[DFT-HSE06] BaBi2O6 (barium bismuth oxide) [P-31m], (10-11)-oriented surface, d_slab = 11.1 Å: average nearest-neighbor distance = 2.129 angstrom, distance between the top and bottom atomic planes of the slab = 9.702 angstrom, shortest interatomic distance = 1.952 angstrom
[vdW-DF2] Zr3Pd5 [P4/mmm]: DOS within ~0.4 eV of E_F = 0.638 states/eV per atom
[DFT-r2SCAN] MgCd2HgTe4 [P3m1], neutral Mg vacancy, 32-atom cell: mean radial displacement of the defect's first coordination shell (positive outward) = -0.154 angstrom, maximum host-atom displacement Δr_max = 0.242 angstrom
[r2SCAN+SOC] chalcopyrite As2CdSi [I-42d], Mn substituting for Si, 25% Mn substitution: total magnetization of the cell = 3.009 μB, maximum local spin moment = 3.711 μB, maximum absolute local orbital moment = 0.010 μB
[PET-MAD-S 1.6 (machine-learned potential)] ScS (scandium sulfide) [P63/mmc], (11-20)-oriented surface, d_slab = 3.6 Å: surface energy γ = 1.11 J m-2
[DFT-PBEsol] HfPt8 [I4/mmm], (100) surface, 12.6 Å film: WF = 5.35 eV
[DFT-HSE06] Ag2SiTe3(010) slab [Cc], d_slab = 6.6 Å: surface energy γ = 0.27 J m-2
[DFT-PBEsol] ZrAuCu4 [F-43m]: DOS within ~0.4 eV of E_F = 0.449 states/eV per atom
[DFT-PBEsol] AuCu3-type In3Tm: DOS within ~0.2 eV of E_F = 3.002 states/eV per atom, Fermi velocity averaged over the Fermi surface = 1.177 10⁵ m/s, spin polarization near the Fermi level = -87.31 %, maximum local spin moment = 1.256 μB
[r2SCAN+rVV10] 2H-MoTe2 [P63/mmc], Ag substituting for Mo, on 1 of 8 sublattice sites (remark: doubtful: the moment doesn't fit the electron count, so bands are partly filled on this k-mesh): total magnetization of the cell = 1.222 μB, maximum local spin moment = 0.924 μB
[HSE12s] intermetallic Ba4SrZn5(110) slab [P4/mmm], d_slab = 11.2 Å: DOS within ~0.2 eV of E_F = 0.840 states/eV per atom
[DD-r2SCANH] Fr2LuAgBr6 (francium lutetium silver bromide) [I4/mmm]: calculated largest E_g near the Fermi energy = 5.768 eV, calculated E_gap (HOMO-LUMO) = 5.768 eV
[DFT-r2SCAN] LaFe3Ge2 [P63/mmc]: DOS within ~0.4 eV of E_F = 0.628 states/eV per atom, spin polarization near the Fermi level = -27.16 %, maximum local spin moment = 2.849 μB
[DFT-r2SCAN] Hf4Se, (100) film, about 8 Å thick, with Zr for the outermost Hf: DOS within ~0.2 eV of E_F = 1.141 states/eV per atom
[DFT-PBEsol] intermetallic Ca2Cu3Ga2 [C2/m], Li substituting for Ga, on 1 of 8 sublattice sites: substitution energy E_sub = 1.00 eV
[DFT-HSE06] AsGa3In2Sb4 [Imm2]: calculated energy gap = 0.31 eV